Computed values

PET-MAD-S 1.6 (machine-learned potential) run on InTlS (space group Cmcm, orthorhombic) finished: shear modulus (Hill average) = 14.77 GPa, Young's modulus (Hill average) = 37.83 GPa, Poisson's ratio (Hill average) = 0.281, longitudinal speed of sound in a polycrystal = 2.629 km/s, transverse speed of sound in a polycrystal = 1.450 km/s, elastic Debye temperature = 159.0 K
DFT (r2SCAN) run on CaCo2SiP (space group I4mm) finished: energy of formation = -0.73 eV/atom